HSE06+D3(BJ)//r²SCAN+rVV10 gives Rh cluster with 2 atoms on H-covered Si(110), at one H per top Si atom (minimum-energy geometry found, adsorbate–surface reaction allowed) (remark: the same calculation in r2SCAN+rVV10 missed its lab check; it reacts with the surface, and a lower structure may well be missing) an E_b = [n E_adatom/slab − E_cluster/slab − (n − 1) E_slab]/n of 0.45 eV and an E_b/n relative to isolated gas-phase atoms (positive = bound) of 4.35 eV.
GGA-PBEsol gives Pt_3 cluster on the clean Ti-terminated TiN(111) surface (lowest-energy structure found, unreacted with the surface) (remark: the same calculation in r2SCAN+rVV10 missed its lab check; includes a change of the slab's own moment; the slab's magnetism may be an artefact) an E_b = [n E_adatom/slab − E_cluster/slab − (n − 1) E_slab]/n of 0.10 eV, a binding energy of one atom to the rest of the adsorbed cluster, relative to an isolated adatom (positive if bound) of 0.22 eV and an energy per atom relative to the bulk metal of -1.08 eV.
r²SCAN+rVV10 predicts that a 5-atom Cu cluster on α-cristobalite SiO2(101) with 2.4 OSiMe3 and 2.4 OH per nm² (lowest form found, unreacted with the surface) (remark: this method missed its lab check; an atom lies within the surface; may include a change of the surface itself; includes the cost of raising sunken adatoms to the surface) has an E_b = [n E_adatom/slab − E_cluster/slab − (n − 1) E_slab]/n of 1.54 eV and a binding energy of one atom to the rest of the adsorbed cluster, relative to an isolated adatom (positive if bound) of 1.77 eV.